Calculated properties

crystal	space group	method	result
Cs3BiSb2O6	P-3m1	r²SCAN	m_e* (DOS) 0.70 m_e; effective conduction band density of states (300 K) 1.5e+19 cm^-3; energy of the next conduction band above the lowest one 0.00 eV; hole effective mass 0.40 m_e; hole DOS effective mass 0.38 m_e; 300 K effective density of valence-band states N_V 5.9e+18 cm^-3
CsPa(AsO4)2	P-3m1	r²SCAN	m_e* (DOS) 22 m_e; effective conduction band density of states (300 K) 2.6e+21 cm^-3; energy of the next conduction band above the lowest one 0.31 eV; hole effective mass 3.8 m_e; hole DOS effective mass 6.1 m_e; 300 K effective density of valence-band states N_V 3.7e+20 cm^-3
K2AgAsBr6	R-3	r2SCAN+rVV10	m_e* (DOS) 0.88 m_e; effective conduction band density of states (300 K) 2.1e+19 cm^-3; energy of the next conduction band above the lowest one 1.60 eV; hole effective mass 0.45 m_e; hole DOS effective mass 1.2 m_e; 300 K effective density of valence-band states N_V 3.2e+19 cm^-3
K3CdNi2F9	P-3m1	r2SCAN+U	m_e* (DOS) 0.60 m_e; effective conduction band density of states (300 K) 1.2e+19 cm^-3; ΔE to next CB (same spin) 0.48 eV; spacing between the uppermost valence band and the next one of like spin 0.00 eV
sodalite-type Ca4Al6O13	-	r²SCAN	m_e* (DOS) 0.48 m_e; effective conduction band density of states (300 K) 8.3e+18 cm^-3; energy of the next conduction band above the lowest one 2.27 eV; hole DOS effective mass 36 m_e; 300 K effective density of valence-band states N_V 5.4e+21 cm^-3; splitting of the top two valence bands 0.00 eV
C8H13NO2	P21	r2SCAN+rVV10	m_e* (DOS) 4.7 m_e; effective conduction band density of states (300 K) 2.6e+20 cm^-3; energy of the next conduction band above the lowest one 0.00 eV; hole effective mass 11 m_e; hole DOS effective mass 8.2 m_e; 300 K effective density of valence-band states N_V 5.8e+20 cm^-3
PrICl2	P21/m	r2SCAN+rVV10	m_e* (DOS) 1.1 m_e; effective conduction band density of states (300 K) 2.9e+19 cm^-3; energy of the next conduction band above the lowest one 0.15 eV; hole effective mass 2.1 m_e; hole DOS effective mass 4.4 m_e; 300 K effective density of valence-band states N_V 2.3e+20 cm^-3
SeO2	P212121	r2SCAN+rVV10	m_e* (DOS) 5.7 m_e; effective conduction band density of states (300 K) 3.4e+20 cm^-3; energy of the next conduction band above the lowest one 0.00 eV; hole effective mass 5.6 m_e; hole DOS effective mass 14 m_e; 300 K effective density of valence-band states N_V 1.4e+21 cm^-3